Simulation summary

| Compound | Case | Method | Remark | Result |
|---|---|---|---|---|
| amorphous In-Ga oxide (In:Ga = 1:5) | Ga atom (neighbours O at 1.79, 1.88, 1.89 and 2.00 Å; nearest metal Ga at 3.01 Å), defect-free, quenched sample 4 | r²SCAN ΔSCF | not checked against measurements; a learned potential made the glass | ΔEB(Ga 2p) with respect to the pristine-film Ga average 0.02 eV |
| glassy Ga2O3 | Ga atom (with a share of the trapped electrons; neighbours O at 1.81, 1.85, 1.87 and 1.94 Å; nearest metal Ga at 2.77 Å; 3.61 Å from the defect) at an O vacancy (charge 0; the missing O was bonded to 3 Ga; nearest metals Ga at 2.1 Å, Ga at 2.1 Å, Ga at 2.3 Å, Ga at 3.0 Å and Ga at 3.2 Å) | r²SCAN ΔSCF | not checked against measurements; a learned potential made the glass | ΔEB(Ga 2p) with respect to the pristine-film Ga average -0.61 eV |
| cubic GaAs | beryllium-arsenic pair (Be_Ga–As_Ga), charge +1, atom: Ga with 4 As at 2.44 to 2.51 Å, 4.1 Å from the defect | PBEsol ΔSCF on r²SCAN geometries | such values missed their lab check, which had only other elements; one k-point can split like atoms by about 0.3 eV | Ga 2p XPS chemical shift relative to the defect-free host 0.32 eV |